Simulation summary

formula & symmetry & case & theory & net moment [μB/atom] \\
\hline
CrAu₄ & I4/m, No. 87 & uud state & AM05+SOC & 0.24 \\
TbRu₂GeC & Cmcm, No. 63 & - & GGA-PBEsol & 1.21 \\
KCrF₆ & R-3, No. 148 & 120° magnetic spiral & DFT-LDA & 0.00 \\
Hf₃VS₂Se₆ & P3m1, No. 156 & - & DFT-LDA & 0.09 \\